Formula; Space group; Theory; Formation enthalpy [eV per atom]
InTl₂Rb₂; #139; r2SCAN+rVV10; -0.13
NaLi₅C₃O₉; #1; HSE06; -1.92
Ni₇O₈; #123; r2SCAN+U+rVV10; -1.09
NaGaO2; I-42d; r2SCAN; -2.05
Co₄Fe₈Lu; #139; PBE; -0.07
Ca₂NI; #166; r2SCAN+rVV10; -1.42
Na2CoO3; Ama2; r2SCAN; -1.39
CuMgGe; #62; r2SCAN; -0.17
SrYFe2O5; P4/mmm; r2SCAN; -2.55
ThMn₂O₆; #162; r2SCAN+U; -2.68
VCa₃N₃; #63; r2SCAN+rVV10; -1.31
Hf₃Te₂; #139; PBE; -0.60
NiGd₂BaO₅; #71; r2SCAN+U; -3.06
PH₃S; #2; r2SCAN+D4; -0.08
Ba4Sr3V2O11; I4/mmm; r2SCAN+U+rVV10; -2.94
Au₆Pt₁₁Sr₂; #166; r2SCAN; -0.32
RbKPtC2; P3m1; r2SCAN+rVV10; -0.13
high-temperature clinopyroxene CrLiSi₂O₆; -; r2SCAN+rVV10; -2.84
RbKMg2F6; Fm-3m; HSE06; -3.39
KErTe2; R-3m; rev-vdW-DF2; -1.40
TlFeBr4; Pnna; r2SCAN+rVV10; -0.81
lead(II) tellurite; #76; r2SCAN; -1.22
NpCaF₆; #11; r2SCAN; -4.12
RbCuGeS3; P2221; r2SCAN+rVV10; -0.73
ZnGdSi; #109; r2SCAN; -0.68
Pb₂OsC₄N₄; #139; r2SCAN; 0.30
VAgK₂S₄; #70; r2SCAN+rVV10; -1.11
TlCoCl3; Pnma; r2SCAN+U+rVV10; -1.09
Pt₂CoMn; #119; r2SCAN+rVV10; -0.34
Mn₇La₂O₁₀; #2; r2SCAN+U; -2.33
Hf₂MgO₅; #12; HSE06; -3.29
Ir₃U₂Si₅; #72; r2SCAN; -0.86